Within r2SCAN with HSE06's shift, non-crystalline Ta0.82Si0.18O2.41 (remark: a learned potential made the glass) is found to have a theoretical Tauc gap of 4.825 eV and a refractive index at 633 nm of 1.972.
non-crystalline Sn0.15As0.2Sb0.35Se0.3 was studied in r2SCAN+rVV10 (remark: a learned potential made the glass; its conductivities tend to be high), where its Cahill-Pohl minimum thermal conductivity at 300 K equals 0.31 W/(m K), its Cahill-Pohl minimum thermal conductivity at high temperature equals 0.32 W/(m K), its longitudinal speed of sound equals 2.59 km/s and its transverse speed of sound equals 1.40 km/s.